Crystal; System; Method; Remark; Bader charge of Ru (ground state) [e]; Bader charge of Ru (with the core hole, counting its charge) [e]
clean Ru(0001); "surface Ru atom (bonded to 9 Ru, and to 2 C of the adsorbate; 0.1 Å above the adsorbate-free surface's top heavy atom; one of 2 alike) beside intact adsorbed HfCp2Cl2, surface concentration Γ = 0.99 nm⁻²"; r2SCAN on r2SCAN+rVV10 geometries; partly dissociated, with a bond stretched by over 18%; 0.09; -0.21